{"compound": "conversion of adsorbed Hf(NH2)Br2 to adsorbed Hf(HBr)(NH)Br on the Hf/N-terminated HfN(100) surface", "method": "RPBE//rev-vdW-DF2", "remark": "the path's real top is probably higher; probably too high; only an estimate, as no saddle converged", "E_a from the adsorbed reactant [eV]": 2.02}
{"compound": "the reaction Ru(C6H6)(tmm)* → Ru(C6H6)* + tmm* on Ru(0001) precovered with 7.5 NH per nm²", "system": "1.59 nm² cell, tmm: trimethylenemethane", "method": "optB88-vdW//rev-vdW-DF2", "remark": "the same calculation in rev-vdW-DF2 missed its lab check on clean surfaces' barriers; the layer has a lower arrangement that the search missed; the barrier may be too high, as the path starts above the reactants' lowest state", "E_a from the adsorbed reactant [eV]": 2.14, "E_TS relative to the gas-phase reactant [eV]": 1.35}
{"compound": "elementary step SiCl4* → SiCl3* + Cl* on tetragonal WSi2(112) (Si termination) with CH3 pre-adsorbed at 4.8 per nm²", "system": "1.24 nm² cell", "method": "r2SCAN+rVV10//rev-vdW-DF2", "remark": "the same calculation in rev-vdW-DF2 missed its lab check on clean surfaces' barriers; only an estimate, as no saddle converged", "E_a from the adsorbed reactant [eV]": 1.89, "E_TS relative to the gas-phase reactant [eV]": 1.62}
{"compound": "formation of CH2CH2I* and H* from CH3CH2I* on the Rh(111) slab with EtCp preadsorbed at a surface density of 1.9 nm⁻²", "system": "1.57 nm² cell", "method": "r2SCAN+rVV10//rev-vdW-DF2", "remark": "the same calculation in rev-vdW-DF2 missed its lab check on clean surfaces' barriers; the barrier may be too high, as the path starts above the reactants' lowest state; only an estimate, as no saddle converged; the slab's lower magnetic state isn't used; a reactant or product has no intact minimum; further bonds break past the saddle", "E_a from the adsorbed reactant [eV]": 0.91}
{"compound": "dissociation of adsorbed CH4 into adsorbed CH3 and H on AlCl-precovered Al/Co-terminated CoAl(110) (4.4 AlCl/nm²)", "system": "0.91 nm² cell", "method": "rev-vdW-DF2", "remark": "this method missed its lab check on clean surfaces' barriers; the program warned about an electronic state", "E_a from the adsorbed reactant [eV]": 0.61}
{"compound": "AlH2(CH3O)* → AlH(CH3O)* + H* on D0₂₃-ZrAl3(110), Al-terminated", "method": "rev-vdW-DF2", "remark": "this method missed its lab check", "E_a from the adsorbed reactant [eV]": 0.26, "E_TS relative to the gas-phase reactant [eV]": -2.25}
{"compound": "reaction Ni(iPr-amd)2* → Ni(CH3CH(CH3)NC(CH2)NCH(CH3)CH3)(iPr-amd)* + H* on Ni/Si-terminated NiSi(111) precovered with 3.9 CH3 per nm²", "system": "1.54 nm² cell, iPr-amd: N,N'-diisopropylacetamidinate", "method": "r2SCAN+rVV10//rev-vdW-DF2", "remark": "the same calculation in rev-vdW-DF2 missed its lab check on clean surfaces' barriers; an adsorbed state may be short-lived; the surface itself rearranges; the layer rearranges into a higher form than its reference, and a lower one may exist", "E_a from the adsorbed reactant [eV]": 1.27}
{"compound": "the reaction CH3CH(CH3)OH* → CH3CH(CH2)OH* + H* on Mo(110) precovered with 1.8 CH2CHCHCH2 per nm²", "system": "1.12 nm² cell", "method": "r2SCAN+rVV10//rev-vdW-DF2", "remark": "the same calculation in rev-vdW-DF2 missed its lab check on clean surfaces' barriers; the layer has a lower arrangement that the search missed", "E_a from the adsorbed reactant [eV]": 0.63, "change in transition-state energy from the clean surface, with both energies relative to the gas [eV]": 0.18}
{"compound": "CHCHCC(O)CH2CH2CC(ads) → CCHCC(O)CH2CH2CC(ads) + H(ads) on the Ir(100) surface", "method": "optB88-vdW//rev-vdW-DF2", "remark": "the same calculation in rev-vdW-DF2 missed its lab check", "E_a from the adsorbed reactant [eV]": 1.25}
{"compound": "AlH3I* dissociating to AlH3* + I* on Al/Cu-terminated θ-CuAl2(101)", "method": "optB88-vdW//rev-vdW-DF2", "remark": "the same calculation in rev-vdW-DF2 missed its lab check", "E_a from the adsorbed reactant [eV]": 0.14}
{"compound": "Ta(CH3O)4N(ads) → Ta(CH3O)3N(ads) + CH3O(ads) on ε-TaN(10-11) (N termination)", "method": "rev-vdW-DF2", "remark": "this method missed its lab check", "E_a from the adsorbed reactant [eV]": 0.30}
{"compound": "AlCl3F* → AlCl3* + F* on Al/Ru-terminated RuAl(110)", "method": "RPBE//rev-vdW-DF2", "remark": "DFT didn't follow the whole path", "E_a from the adsorbed reactant [eV]": 0.88}
{"compound": "the reaction RuCl2(CO)3* → RuCl2(CO)2* + CO* on Ru/Si-terminated CsCl-type RuSi(110) precovered with 4.1 I per nm²", "system": "0.97 nm² cell", "method": "RPBE//rev-vdW-DF2", "E_a from the adsorbed reactant [eV]": 2.85, "E_TS relative to the gas-phase reactant [eV]": 2.54}
{"compound": "reaction Al(dmap)Cl2* → Al(dmap)Cl* + Cl* on Al-terminated Ni2Al3(10-11)", "system": "dmap: 1-dimethylamino-2-propoxide", "method": "r2SCAN+rVV10//rev-vdW-DF2", "remark": "the same calculation in rev-vdW-DF2 missed its lab check", "E_a from the adsorbed reactant [eV]": 0.07, "E_TS relative to the gas-phase reactant [eV]": -2.12}
{"compound": "SiF2I2* → SiF2I* + I* on Co/Si-terminated CoSi2(110)", "method": "r2SCAN+rVV10//rev-vdW-DF2", "remark": "the same calculation in rev-vdW-DF2 missed its lab check", "E_a from the adsorbed reactant [eV]": 0.20, "E_TS relative to the gas-phase reactant [eV]": -0.69}
{"compound": "the reaction SiH3N(CH3)2* → N(CH3)2* + SiH3* on Si-terminated PtSi(011) (axes b < a < c) precovered with 3.8 N(CH3)2 per nm²", "system": "1.58 nm² cell", "method": "optB88-vdW//rev-vdW-DF2", "remark": "the same calculation in rev-vdW-DF2 missed its lab check on clean surfaces' barriers", "E_a from the adsorbed reactant [eV]": 0.51}